DFT results

Calculations on tetragonal LaBiO2I2 [P4mm, #99] with HSE06+D3(BJ) yield an incompressibility of 40 GPa. With GGA-PBEsol, we obtain for orthorhombic In4P2NSb [Pmm2, #25] an incompressibility of 66 GPa. With GGA-PBEsol, we obtain for rhombohedral Rh2PtCoAl4 [R-3m, #166] an incompressibility of 201 GPa. Calculations on monoclinic Ba4Y3LuO10 [Cm, #8] with MACE-MPA-0 (machine-learned potential) yield an incompressibility of 87 GPa.